| Formula | Symmetry | Functional | Remark | m_e* [m0] |
|---|---|---|---|---|
| BiSbSe2Te | No. 160 | DFT-LDA | doubtful: the gap is so narrow that the bands may be inverted | 0.10 |